DFT results

- ferroelectric Pca2_1 ZrO2(001) film sandwiched between W(110) electrodes under short-circuit conditions, 8 cation planes thick, bcc W strained to fit the film, abrupt single-domain model, polarization counted from cubic fluorite, with 1/2 O added for each outermost cation at its top interface, polarized toward the top interface: PBEsol on r2SCAN+rVV10 geometries (remark: not checked against measurements) electron barrier shift ΔΦe at the upper interface (nonstoichiometric minus stoichiometric) -0.60 eV
- short-circuited Rh(111)/Hf0.5Zr0.5O2(111)/Rh(111) capacitor with the film in the ferroelectric Pca2_1 phase, 6 cation planes thick, ordered alloy, fcc Rh strained to fit the film, abrupt single-domain model, polarization counted from cubic fluorite, with 1/2 F added for each outermost cation at its top interface, polarized away from the top interface: LDA on r2SCAN+rVV10 geometries (remark: not checked against measurements) electron barrier shift ΔΦe at the upper interface (nonstoichiometric minus stoichiometric) 0.05 eV
- TaN/o-Hf0.5Zr0.5O2/TaN stack in short circuit ((001)-oriented Pca2_1 film, Ta-terminated (111) electrodes), 8 cation planes thick, ordered alloy, rock-salt TaN strained to fit the film, abrupt single-domain model, polarization counted from cubic fluorite, with 1 O added for each outermost cation at its top interface, polarized toward the top interface: RPBE on r2SCAN+rVV10 geometries (remark: not checked against measurements; an electrode reconstructed; an electrode reconstructed in the reference capacitor) electron barrier shift ΔΦe at the upper interface (nonstoichiometric minus stoichiometric) -1.04 eV
- a shorted capacitor of polar (Pca21) Hf0.5Zr0.5O2 (001) between W(110) electrodes, 8 cation planes thick, ordered alloy, bcc W strained to fit the film, abrupt single-domain model, polarization counted from cubic fluorite, with 1/2 O removed and 1/2 N added for each outermost cation at its top interface, polarized toward the top interface: r2SCAN+rVV10 (remark: not checked against measurements) electron barrier shift ΔΦe at the upper interface (nonstoichiometric minus stoichiometric) -0.77 eV
- a shorted capacitor of polar (Pca21) Hf0.5Zr0.5O2 (001) between Si-ended CoSi2(001) electrodes, 8 cation planes thick, ordered alloy, fluorite-type CoSi2 strained to fit the film, abrupt single-domain model, polarization counted from cubic fluorite, with 1 O added for each outermost cation at its top interface, polarized away from the top interface: LDA on r2SCAN+rVV10 geometries (remark: not checked against measurements; the electrode is strained by up to 5.1%) electron barrier shift ΔΦe at the upper interface (nonstoichiometric minus stoichiometric) -0.08 eV
- ferroelectric Pca2_1 ZrO2(111) film sandwiched between Ru(0001) electrodes under short-circuit conditions, 6 cation planes thick, hcp Ru strained to fit the film, abrupt single-domain model, polarization counted from cubic fluorite, with 1/2 O removed and 1/2 N added for each outermost cation at its top interface, polarized away from the top interface: TASK on r2SCAN+rVV10 geometries (remark: not checked against measurements) electron barrier shift ΔΦe at the upper interface (nonstoichiometric minus stoichiometric) -0.12 eV
- wurtzite-phase AlN(0001) layer between two platinum (111) contacts held at the same potential, 8 cation planes thick, fcc Pt strained to fit the film, abrupt single-domain model, with 1/3 H added for each outermost cation at its top interface, polarized away from the top interface: PBEsol on r2SCAN+rVV10 geometries (remark: not checked against measurements; an electrode reconstructed; an electrode reconstructed in the reference capacitor) electron barrier shift ΔΦe at the upper interface (nonstoichiometric minus stoichiometric) -0.10 eV
- IrO2/o-Hf0.5Zr0.5O2/IrO2 stack in short circuit ((001)-oriented Pca2_1 film, O-terminated (100) electrodes), 8 cation planes thick, ordered alloy, rutile IrO2 strained to fit the film, abrupt single-domain model, polarization counted from cubic fluorite, with 1/2 O removed for each outermost cation at its top interface, polarized toward the top interface: r2SCAN+rVV10 (remark: not checked against measurements; an electrode reconstructed; the film became distorted at an interface; the reference film became distorted at an interface) electron barrier shift ΔΦe at the upper interface (nonstoichiometric minus stoichiometric) -0.02 eV
- TiN/o-Hf0.5Zr0.5O2/TiN stack in short circuit ((001)-oriented Pca2_1 film, Ti-terminated (111) electrodes), 8 cation planes thick, ordered alloy, rock-salt TiN strained to fit the film, abrupt single-domain model, polarization counted from cubic fluorite, with Ti in place of all the outermost cations at its top interface, polarized away from the top interface: RPBE on r2SCAN+rVV10 geometries (remark: not checked against measurements; the film became distorted at an interface; the reference film became distorted at an interface) electron barrier shift ΔΦe at the upper interface (nonstoichiometric minus stoichiometric) 0.35 eV
- P4mm PbTiO3(001) slab between two SrO-terminated SrRuO3(001) electrodes held at the same potential, 17 cation planes thick, ending in TiO2, cubic perovskite SrRuO3 strained to fit the film, abrupt single-domain model, with Al in place of all the outermost cations at its top interface, polarized toward the top interface, reached by spontaneous reversal from the opposite polarity: PBEsol on r2SCAN+rVV10 geometries (remark: not checked against measurements; sensitive to spin; carriers spilled into the film in r2SCAN+rVV10, so barriers and fields reflect a pinned band edge, not the interface; sensitive to spin in the reference capacitor; a band edge is near the Fermi level in r2SCAN+rVV10, so carriers may spill into the film in the reference capacitor) shift of the top interface's electron barrier from the stoichiometric interface's (with the stoichiometric capacitor polarized the opposite way) -0.38 eV
- TiN/o-HfO2/TiN stack in short circuit ((001)-oriented Pca2_1 film, Ti-terminated (111) electrodes), 8 cation planes thick, rock-salt TiN strained to fit the film, abrupt single-domain model, polarization counted from cubic fluorite, with 1/2 O removed for each outermost cation at its top interface, polarized toward the top interface: RPBE on r2SCAN+rVV10 geometries (remark: not checked against measurements; electrons in the film probably pin an interface's barrier) electron barrier shift ΔΦe at the upper interface (nonstoichiometric minus stoichiometric) -0.85 eV
- short-circuited Pt(111)/Hf0.5Zr0.5O2(111)/Pt(111) capacitor with the film in the ferroelectric Pca2_1 phase, 6 cation planes thick, ordered alloy, fcc Pt strained to fit the film, abrupt single-domain model, polarization counted from cubic fluorite, with Y in place of all the outermost cations and 1/2 O removed for each outermost cation at its top interface, polarized toward the top interface: r2SCAN+rVV10 (remark: not checked against measurements; an electrode reconstructed; an electrode reconstructed in the reference capacitor) electron barrier shift ΔΦe at the upper interface (nonstoichiometric minus stoichiometric) 0.30 eV